{"formula": "a-C:H with a hydrogen content of 36 at.% (simulation cell C₉₆H₅₄)", "case": "reaction C=C + HCl → C(Cl)-CH of one molecule with one C=C bond, typical 1.32 Å C=C double bond, with 3 C on the attacked C and 3 C on the other C at 116° and 126° to it", "xc": "rev-vdW-DF2 on r2SCAN+rVV10 geometries", "remark": "not checked against measurements; the glass is a bond-switching model", "energy of the molecule beside the bond before it reacts (relative to the free gas and the empty glass) [eV]": -0.41}
{"formula": "glassy SnO₂", "case": "reaction Sn-O + CH3OH → Sn-OCH3 + H-O of one molecule with one Sn-O bond, one bond selected for low product energy, r = 2.09 Å, CN(attacked Sn) = 6 O, CN(leaving O) = 3 Sn, angles to the bond at the leaving atom 106° and 124°", "xc": "rev-vdW-DF2 on r2SCAN+rVV10 geometries", "remark": "not checked against measurements; a learned potential made the glass; other bonds change too; the search is unsure in glasses with a metal", "energy of the molecule beside the bond before it reacts (relative to the free gas and the empty glass) [eV]": 0.88}